Calculated properties

compound  symmetry  case  method  remark  result
MgAl2O4 spinel  Fd-3m  substitutional Pt impurity at the Al site  DD-RSH-CAM  this charge state isn't settled  closest platinum–oxygen distance, charge state 0 2.01 Å; off-center displacement of Pt (charge state 0) 0.00 Å; closest platinum–oxygen distance, charge state -1 2.02 Å; off-center displacement of Pt (charge state -1) 0.00 Å; closest platinum–oxygen distance, charge state -2 2.18 Å; off-center displacement of Pt (charge state -2) 0.01 Å
LiNbO3-type LiTaO3  -  substitutional Pt impurity at the Ta site  HSE06 hybrid DFT  -  closest platinum–oxygen distance, charge state -3 2.01 Å; off-center displacement of Pt (charge state -3) 0.08 Å